[HISS] (100)-oriented Ag7Cu2 surface in #2, 9.6 Å film: calculated Eg = 0.00 eV
[DFT (r2SCAN)] AlGe2InSr in #156: ΔHf = -0.42 eV/atom
[optPBE-vdW] YbZn11 in #141, neutral Yb-on-Zn antisite (site 2 of 3), 24-atom cell, Yb-rich (remark: doubtful: it includes the strain energy of another functional's geometry): defect formation energy = 1.57 eV
[PET-OMat-S (machine-learned potential)] Br2Cl2Mn in #2, neutral Cl vacancy, 30-atom cell, from the pure elements (remark: doubtful: it includes the strain energy of another functional's geometry): defect formation energy = 1.21 eV
[DFT (r2SCAN)] AgCd2InS4 in #8: mean Cd–neighbor distance (4 nearest neighbors) = 2.548 Å
[hybrid DFT (HSE06)] Cu3MoTe4 in #215, Se substitutional on Te, 1 in 16: substitution energy E_sub = -0.39 eV
[TM] (110)-oriented As4La5S surface in #139, 6.1 Å film: DOS within ~0.2 eV of EF = 0.328 states/eV per atom
[HISS] Ir3W, (100)-cut slab, about 9 Å thick ({0001} on the underlying hexagonal axes), with Rh for the outermost Ir: DOS within ~0.2 eV of EF = 0.565 states/eV per atom
[MACE-MPA-0 (machine-learned potential)] O4SnSr2 in #138, Br substitutional on O (site 3 of 3), 1 in 16: substitution energy E_sub = 2.95 eV
[DFT (r2SCAN)] Cd2HgS4Zn in #6: calculated max. energy gap near EF = 1.192 eV, calculated HOMO-LUMO gap = 1.192 eV
[HISS+SOC] (001)-oriented AgF4Pd surface in #14, 5.6 Å film: E_vac − EF = 8.23 eV
[vdW-DF-C09] Ca2Cl2S in #166: mean atomic volume = 24.9 Å3/atom
[DFT-LDA] (001)-oriented Mo3Nb2Ta surface in #51, 9.6 Å film: DOS within ~0.2 eV of EF = 1.269 states/eV per atom
[PET-OMAD-S (machine-learned potential)] Ge3Y5 in #193, Zr substitutional on Y (8-fold site), 1 in 20: substitution energy E_sub = 0.34 eV
[hybrid DFT (HSE06)] Cl6In2NaSc in #146, neutral Sc-on-In antisite (site 1 of 2), 30-atom cell, from the pure elements (remark: doubtful: it includes the strain energy of another functional's geometry): defect formation energy = -0.42 eV
[r2SCAN+rVV10] (10-11)-oriented Mn6Nb7 surface in #166, 12.6 Å film (remark: doubtful: it includes the strain energy of another functional's geometry): surface energy σ = 2.64 J/m^2
[WC] AsCr3Hf3P2 in #189: DOS within ~0.4 eV of EF = 0.705 states/eV per atom
[DFT (PBEsol)] Re3S4TaTe4 in #160, Sb substitutional on Te (next to 3 Re), 1 in 16: DOS within ~0.4 eV of EF = 0.429 states/eV per atom
[vdW-DF-cx] Al4Au3Ca2Mg in #21, In substitutional on Al (site 1 of 3), 1 in 12: DOS within ~0.4 eV of EF = 0.494 states/eV per atom
[DFT (r2SCAN)] AgSSeY in #166: ΔHf = -1.48 eV/atom
[DFT (PBEsol)] Al3C4Nb8Ru in #44, neutral Nb vacancy (site 2 of 4), 32-atom cell: DOS within ~0.4 eV of EF = 0.421 states/eV per atom
[TASK] (11-20)-oriented LiO2Ta surface in #194, 5.8 Å film: calculated minimum direct band gap = 0.160 eV
[hybrid DFT (HSE06)] IrLaNSi in #129, Pb substitutional on Ir, 1 in 8: substitution energy E_sub = 5.33 eV
[r2SCAN+D3(BJ)-ATM+SOC] Hf2ZrSnS8 in C2/m, sheet, 3 layers: cleavage energy Ecl = 0.27 J/m^2
[DFT (r2SCAN)] RuWO5 in Pmma, (100) surface, 7.7 Å film: E_vac − EF = 4.57 eV
[PBEsol+D3] (100)-oriented ordered In0.5Al0.5Sb surface in #115, 6.7 Å film: electron affinity (EA) = 4.53 eV
[DFT (r2SCAN)] BaS3Sc2 in #164: mean atomic volume = 21.5 Å3/atom
[MACE-MPA-0 (machine-learned potential)] LaNiSnSi in Cmcm (remark: without LO-TO splitting): top zone-centre optical mode = 286 cm^-1
[rMS-RPBEl] Hf4Ta2Al3C3 in C2/c, neutral Al-on-Ta antisite, 24-atom cell, from the pure elements (remark: doubtful: it includes the strain energy of another functional's geometry): defect formation energy = 1.75 eV
[DFT (PBEsol)] Al6CaPd4 in #187, Ni substitutional on Pd (9-fold site), 1 in 12: substitution energy E_sub = 0.32 eV
[DFT (r2SCAN)] (100)-oriented MnTiW2 surface in #129, 6.5 Å film (remark: doubtful): average nearest-neighbour interatomic distance = 2.555 Å, slab thickness between the outermost nuclei = 4.485 Å, separation of the closest pair of atoms = 2.424 Å
[hybrid DFT (HSE06)] (110)-oriented Al2Au2U surface in #67, 4.3 Å film (remark: not the ground state): calculated Eg = 0.00 eV